Simulation summary

At the r2SCAN+rVV10 level, the scandium mercury boride Sc2HgB3 (#164) shows an E_f of -0.75 eV/atom.
At the r2SCAN+rVV10 level, Bi3Mn2SbSeS7 (#8) shows an E_f of -0.60 eV/atom.
According to r2SCAN, Li2Al2TiSi3O12 (#1) has an E_f of -3.04 eV/atom.
At the r2SCAN level, CsTb7Ni4Cu12Si14Sb2 (#123) shows an E_f of -0.65 eV/atom.
According to r2SCAN+rVV10, Ba3AlTe4Br (I4/mcm) has an E_f of -1.78 eV/atom.
At the r2SCAN level, the yttrium nickel sulfide Y2NiS (#63) shows an E_f of -1.32 eV/atom.
According to r2SCAN, Li6MgSiAs4 (#121) has an E_f of -0.72 eV/atom.
According to r2SCAN, KV2O5 (C2/m) has an E_f of -2.59 eV/atom.
At the r2SCANh level, the lutetium silver tantalum oxide Lu11AgTa4O28 (#1) (non-spin-polarized) shows an E_f of -3.45 eV/atom.
According to r2SCAN+rVV10, ordered Hf0.5Zr0.5O2 (#115) has an E_f of -3.80 eV/atom.
At the HSE06 level, Ag2Au4Ga3Al3O12 (#12) shows an E_f of -1.61 eV/atom.
According to r2SCAN, the cerium bismuth hafnium oxide CeBiHf10O24 (#1) has an E_f of -3.52 eV/atom.